Compound  System  Theory  Remark  Result
SiO2 on Si(001) under 1.5% biaxial tension  Si atom (bonded to 4 Si at 2.35 to 2.37 Å; 2.6 Å from the defect's centre; 8.7 Å into the Si from the interface) at interstitial H (charge -1; 8.8 Å into the Si from the interface) in a stack  r2SCAN ΔSCF on HSE06 geometries  atoms' shifts narrowly missed their lab check; one small model of the interface; the frozen core made Si's shifts 12% too large in test molecules  Si 2p CLS vs. the same atom with the defect absent -0.63 eV
diamond cubic Si  Al on a lattice site, charge -1, atom: Si with 3 Si at 2.34 Å and 1 Al at 2.41 Å, 2.4 Å from the defect  HSE06 ΔSCF on r2SCAN geometries  such values missed their lab check; one k-point can split like atoms by about 0.3 eV; the frozen core may make Si's shifts 10 to 20% too large  Si 2p core-level shift relative to the perfect crystal -0.86 eV